Simulation summary

Task: estimate the harmonic transition-state theory on optB88-vdW//rev-vdW-DF2 result for the reaction H2* + Cl* → HCl* + H* on Si/Ti-terminated C54-TiSi2(131) (axes a < b < c) (remark: the same calculation in rev-vdW-DF2 missed its lab check on barriers; freeing the products takes more than this barrier; a reactant or product has no intact minimum).
Answer: log10 of the forward rate coefficient in s⁻¹ per surface site at 200 °C, for unit coverages of the reactants -4.9, log10 of the forward rate coefficient in s⁻¹ per surface site at 300 °C, for unit coverages of the reactants -2.0 and log10 of the forward rate coefficient in s⁻¹ per surface site at 400 °C, for unit coverages of the reactants -0.1